{"formula": "LaRuAl4", "sg": "Pmma", "xc": "r2SCAN", "remark": "metallic, and in good metals electrons carry most of the heat", "bulk-to-shear modulus ratio": 1.56, "P-wave velocity V_P [km/s]": 5.75, "transverse acoustic velocity [km/s]": 3.38, "average elastic wave velocity v_m [km/s]": 3.75, "Debye temperature θ_D [K]": 416, "minimum lattice thermal conductivity κ_min [W m⁻¹ K⁻¹]": 0.97}
{"formula": "La3YAs4", "sg": "Cmmm", "xc": "r2SCAN+rVV10", "bulk-to-shear modulus ratio": 1.57, "P-wave velocity V_P [km/s]": 4.81, "transverse acoustic velocity [km/s]": 2.82, "average elastic wave velocity v_m [km/s]": 3.13, "Debye temperature θ_D [K]": 306, "minimum lattice thermal conductivity κ_min [W m⁻¹ K⁻¹]": 0.63}
{"formula": "Y₃TaO₇ (yttrium tantalum oxide)", "sg": "P-1, no. 2", "xc": "r2SCAN", "bulk-to-shear modulus ratio": 1.89, "P-wave velocity V_P [km/s]": 6.67, "transverse acoustic velocity [km/s]": 3.72, "average elastic wave velocity v_m [km/s]": 4.14, "Debye temperature θ_D [K]": 521, "minimum lattice thermal conductivity κ_min [W m⁻¹ K⁻¹]": 1.4}
{"formula": "Li₂PdP₂O₇", "sg": "Imma, no. 74", "xc": "r2SCAN", "bulk-to-shear modulus ratio": 1.51, "P-wave velocity V_P [km/s]": 4.33, "transverse acoustic velocity [km/s]": 2.57, "average elastic wave velocity v_m [km/s]": 2.84, "Debye temperature θ_D [K]": 365, "minimum lattice thermal conductivity κ_min [W m⁻¹ K⁻¹]": 0.98}
{"formula": "NiSnS (nickel tin sulfide)", "sg": "Pca2₁, no. 29", "xc": "r2SCAN", "remark": "metallic, and in good metals electrons carry most of the heat", "bulk-to-shear modulus ratio": 1.68, "P-wave velocity V_P [km/s]": 5.36, "transverse acoustic velocity [km/s]": 3.08, "average elastic wave velocity v_m [km/s]": 3.43, "Debye temperature θ_D [K]": 396, "minimum lattice thermal conductivity κ_min [W m⁻¹ K⁻¹]": 0.97}
{"formula": "V-Co-Ga compound VCo₄Ga₃", "sg": "I4/mmm, no. 139", "xc": "r2SCAN", "remark": "metallic, and in good metals electrons carry most of the heat", "bulk-to-shear modulus ratio": 2.07, "P-wave velocity V_P [km/s]": 5.92, "transverse acoustic velocity [km/s]": 3.21, "average elastic wave velocity v_m [km/s]": 3.59, "Debye temperature θ_D [K]": 470, "minimum lattice thermal conductivity κ_min [W m⁻¹ K⁻¹]": 1.3}
{"formula": "Mg-Hf-Zn compound Mg₂HfZn₃", "sg": "P4/mmm, no. 123", "xc": "r2SCAN", "remark": "metallic, and in good metals electrons carry most of the heat", "bulk-to-shear modulus ratio": 1.62, "P-wave velocity V_P [km/s]": 4.46, "transverse acoustic velocity [km/s]": 2.60, "average elastic wave velocity v_m [km/s]": 2.88, "Debye temperature θ_D [K]": 332, "minimum lattice thermal conductivity κ_min [W m⁻¹ K⁻¹]": 0.80}
{"formula": "Sr-Ca-Cu compound SrCa₃Cu", "sg": "P2₁/m, no. 11", "xc": "r2SCAN", "remark": "metallic, and in good metals electrons carry most of the heat", "bulk-to-shear modulus ratio": 2.41, "P-wave velocity V_P [km/s]": 3.28, "transverse acoustic velocity [km/s]": 1.69, "average elastic wave velocity v_m [km/s]": 1.90, "Debye temperature θ_D [K]": 167, "minimum lattice thermal conductivity κ_min [W m⁻¹ K⁻¹]": 0.32}
{"formula": "Sr₂AlVO₆ (strontium aluminum vanadium oxide)", "sg": "Fm-3m, no. 225", "xc": "r2SCAN", "bulk-to-shear modulus ratio": 1.53, "P-wave velocity V_P [km/s]": 8.20, "transverse acoustic velocity [km/s]": 4.85, "average elastic wave velocity v_m [km/s]": 5.37, "Debye temperature θ_D [K]": 720, "minimum lattice thermal conductivity κ_min [W m⁻¹ K⁻¹]": 2.0}
{"formula": "V-Cr-Pt compound VCr₂Pt₉", "sg": "P4/mmm, no. 123", "xc": "r2SCAN", "remark": "metallic, and in good metals electrons carry most of the heat", "bulk-to-shear modulus ratio": 2.44, "P-wave velocity V_P [km/s]": 4.60, "transverse acoustic velocity [km/s]": 2.37, "average elastic wave velocity v_m [km/s]": 2.65, "Debye temperature θ_D [K]": 322, "minimum lattice thermal conductivity κ_min [W m⁻¹ K⁻¹]": 0.86}
{"formula": "K₃AsSe₃", "sg": "P2₁3, no. 198", "xc": "r2SCAN+rVV10", "bulk-to-shear modulus ratio": 1.89, "P-wave velocity V_P [km/s]": 3.00, "transverse acoustic velocity [km/s]": 1.67, "average elastic wave velocity v_m [km/s]": 1.86, "Debye temperature θ_D [K]": 175, "minimum lattice thermal conductivity κ_min [W m⁻¹ K⁻¹]": 0.35}
{"formula": "Sr-Ag-Au compound Sr₅Ag₂Au", "sg": "I4/mcm, no. 140", "xc": "r2SCAN", "remark": "metallic, and in good metals electrons carry most of the heat", "bulk-to-shear modulus ratio": 2.54, "P-wave velocity V_P [km/s]": 2.83, "transverse acoustic velocity [km/s]": 1.44, "average elastic wave velocity v_m [km/s]": 1.61, "Debye temperature θ_D [K]": 147, "minimum lattice thermal conductivity κ_min [W m⁻¹ K⁻¹]": 0.30}
{"formula": "Y-Rh-Sn compound Y₂Rh₂Sn", "sg": "C2/c, no. 15", "xc": "r2SCAN", "remark": "metallic, and in good metals electrons carry most of the heat", "bulk-to-shear modulus ratio": 3.25, "P-wave velocity V_P [km/s]": 4.43, "transverse acoustic velocity [km/s]": 2.07, "average elastic wave velocity v_m [km/s]": 2.33, "Debye temperature θ_D [K]": 250, "minimum lattice thermal conductivity κ_min [W m⁻¹ K⁻¹]": 0.62}
{"formula": "AgAuSe (silver gold selenide)", "sg": "C2/m, no. 12", "xc": "r2SCAN", "remark": "metallic, and in good metals electrons carry most of the heat", "bulk-to-shear modulus ratio": 2.25, "P-wave velocity V_P [km/s]": 2.34, "transverse acoustic velocity [km/s]": 1.23, "average elastic wave velocity v_m [km/s]": 1.38, "Debye temperature θ_D [K]": 144, "minimum lattice thermal conductivity κ_min [W m⁻¹ K⁻¹]": 0.33}
{"formula": "Mg2Pd3P2", "sg": "C2/m", "xc": "r2SCAN", "remark": "metallic, and in good metals electrons carry most of the heat", "bulk-to-shear modulus ratio": 3.19, "P-wave velocity V_P [km/s]": 5.07, "transverse acoustic velocity [km/s]": 2.38, "average elastic wave velocity v_m [km/s]": 2.68, "Debye temperature θ_D [K]": 318, "minimum lattice thermal conductivity κ_min [W m⁻¹ K⁻¹]": 0.87}
{"formula": "C₂H₄CdIN₅", "sg": "P2₁/c, no. 14", "xc": "r2SCAN+rVV10", "bulk-to-shear modulus ratio": 2.56, "P-wave velocity V_P [km/s]": 2.99, "transverse acoustic velocity [km/s]": 1.52, "average elastic wave velocity v_m [km/s]": 1.70, "Debye temperature θ_D [K]": 213, "minimum lattice thermal conductivity κ_min [W m⁻¹ K⁻¹]": 0.59}
{"formula": "RbCoF₄ (rubidium cobalt fluoride)", "sg": "P-1, no. 2", "xc": "r2SCAN+U", "bulk-to-shear modulus ratio": 2.56, "P-wave velocity V_P [km/s]": 3.16, "transverse acoustic velocity [km/s]": 1.60, "average elastic wave velocity v_m [km/s]": 1.80, "Debye temperature θ_D [K]": 212, "minimum lattice thermal conductivity κ_min [W m⁻¹ K⁻¹]": 0.56}
{"formula": "LiVSi₂O₆", "sg": "C2/c, no. 15", "xc": "r2SCAN+U", "bulk-to-shear modulus ratio": 1.82, "P-wave velocity V_P [km/s]": 8.29, "transverse acoustic velocity [km/s]": 4.67, "average elastic wave velocity v_m [km/s]": 5.19, "Debye temperature θ_D [K]": 708, "minimum lattice thermal conductivity κ_min [W m⁻¹ K⁻¹]": 2.1}
{"formula": "Y-Au-Zn compound Y₂Au₄Zn", "sg": "C2/m, no. 12", "xc": "r2SCAN", "remark": "metallic, and in good metals electrons carry most of the heat", "bulk-to-shear modulus ratio": 4.46, "P-wave velocity V_P [km/s]": 3.36, "transverse acoustic velocity [km/s]": 1.40, "average elastic wave velocity v_m [km/s]": 1.58, "Debye temperature θ_D [K]": 172, "minimum lattice thermal conductivity κ_min [W m⁻¹ K⁻¹]": 0.46}
{"formula": "Hf-Ru compound Hf₅Ru₃", "sg": "P4/mmm, no. 123", "xc": "r2SCAN", "remark": "metallic, and in good metals electrons carry most of the heat", "bulk-to-shear modulus ratio": 1.94, "P-wave velocity V_P [km/s]": 4.57, "transverse acoustic velocity [km/s]": 2.53, "average elastic wave velocity v_m [km/s]": 2.82, "Debye temperature θ_D [K]": 320, "minimum lattice thermal conductivity κ_min [W m⁻¹ K⁻¹]": 0.78}
{"formula": "In₃WO₇ (indium tungsten oxide)", "sg": "P1, no. 1", "xc": "r2SCAN+U", "bulk-to-shear modulus ratio": 2.45, "P-wave velocity V_P [km/s]": 5.81, "transverse acoustic velocity [km/s]": 2.99, "average elastic wave velocity v_m [km/s]": 3.34, "Debye temperature θ_D [K]": 433, "minimum lattice thermal conductivity κ_min [W m⁻¹ K⁻¹]": 1.2}
{"formula": "Y-In compound YIn₄", "sg": "Imma, no. 74", "xc": "r2SCAN", "remark": "metallic, and in good metals electrons carry most of the heat", "bulk-to-shear modulus ratio": 3.03, "P-wave velocity V_P [km/s]": 3.32, "transverse acoustic velocity [km/s]": 1.59, "average elastic wave velocity v_m [km/s]": 1.79, "Debye temperature θ_D [K]": 182, "minimum lattice thermal conductivity κ_min [W m⁻¹ K⁻¹]": 0.42}
{"formula": "LiZnP₃O₉", "sg": "P2₁2₁2₁, no. 19", "xc": "r2SCAN", "bulk-to-shear modulus ratio": 1.91, "P-wave velocity V_P [km/s]": 6.63, "transverse acoustic velocity [km/s]": 3.68, "average elastic wave velocity v_m [km/s]": 4.10, "Debye temperature θ_D [K]": 549, "minimum lattice thermal conductivity κ_min [W m⁻¹ K⁻¹]": 1.6}
{"formula": "terbium sesquitelluride (Tb₂Te₃)", "sg": "Fddd, no. 70", "xc": "r2SCAN+rVV10", "bulk-to-shear modulus ratio": 1.53, "P-wave velocity V_P [km/s]": 3.17, "transverse acoustic velocity [km/s]": 1.87, "average elastic wave velocity v_m [km/s]": 2.07, "Debye temperature θ_D [K]": 189, "minimum lattice thermal conductivity κ_min [W m⁻¹ K⁻¹]": 0.36}